First-principles data

Formula & Space group & Case & observed & Theory & Remark & Result \\
\hline
Si4CGe3 & Pm & +1.2% uniaxial strain along [001] & - & PBE & - & calculated band gap E$_{g}$ 0.00 eV \\
BSbO$_{4}$ & I4$_{1}$/amd & - & - & HSE06@PBE & - & calculated band gap E$_{g}$ 3.41 eV \\
ordered W$_{0.75}$Mo$_{0.25}$S$_{1.75}$Te$_{0.25}$ & - & nanosheet, -1.2% biaxial strain in its plane & - & PBE & doubtful & m$_{h}$* (harmonic average over directions) 0.518 m_e \\
In$_{6}$TeSe$_{3}$S$_{2}$ & - & nanosheet & - & PBEsol & - & average distance from each atom to its closest neighbor 2.609 Å; thickness between the outermost atoms 5.532 Å; a-axis length 6.913 Å; mean distance between the indium site and the 4 closest atoms 2.668 Å \\
tiemannite (HgSe) & - & +4.5% biaxial strain in the (001) plane & - & MACE-MPA-0 (machine-learned potential) & - & strain-induced change in total energy 12.15 meV atom⁻¹; mean biaxial stress (tension positive) 1.392 GPa \\
TlAlAs$_{2}$ & P4/mmm & - & - & PBEsol & - & density 7.474 g/cm3; average distance from each atom to its closest neighbor 2.789 Å; a-axis length 3.504 Å; cell parameter along the c axis 6.898 Å; mean distance between the aluminum site and the 8 closest atoms 2.784 Å \\
RbNiMo$_{2}$O$_{8}$ & P$\bar{3}$m1 & - & - & PBE+U & - & magnetic moment per atom 0.08 μB per atom \\
1T-TiTe$_{2}$ & P$\bar{3}$m1 & at 2 GPa & TiTe2 (CdI2 type, P-3m1) at ambient pressure: a = 3.757 Å; TiTe2 (hexagonal, P-3m1) at ambient pressure: density = 6.34 g/cm³ & PBE+D3(BJ) & - & a-axis length 3.650 Å; cell parameter along the c axis 6.265 Å; density 6.962 g/cm3; average distance from each atom to its closest neighbor 2.729 Å; smallest first-neighbour distance of tellurium 2.729 Å; maximum first-shell bond length around tellurium 2.729 Å \\
PdCoSe2 & R-3m & -2.4% biaxial strain in the (0001) plane & - & PBE & - & V/N 18.0 Å3/atom \\
MgAg$_{2}$SiTe$_{4}$ & Ama2 & - & - & PBEsol & - & formation energy per atom -0.13 eV/atom \\
SnSi$_{2}$O$_{6}$ & C2 & - & - & GW (G0W0@PBE) & - & calculated band gap E$_{g}$ 5.94 eV \\
Ge$_{2}$Sc$_{2}$Te$_{5}$ & P$\bar{3}$m1 & P-3m1 order with 14% unlike pairs & - & vdW-DF-cx & - & average DOS within approximately ±0.4 eV of the Fermi level 0.218 states/eV per atom; energy relative to the P$\bar{3}$m1 ordering with 29% unlike pairs -7.969 meV atom⁻¹ \\